{"formula": "a-InGaZnO4", "case": "O atom (bonded to 2 In, 1 Ga and 1 Zn; 3.64 Å from the defect) at interstitial H (charge -1; as H on metal; nearest metals Zn at 1.7 Å, In at 2.1 Å, Zn at 2.9 Å, Ga at 3.0 Å and In at 3.2 Å)", "xc": "LAK on r2SCAN geometries", "remark": "such values missed their lab check; a learned potential made the glass; usually not the lowest form at this charge; includes a lasting rearrangement of the glass; the sign means little, as η is near 1", "C_Q (e²qQ/h) of ¹⁷O [MHz]": -2.12}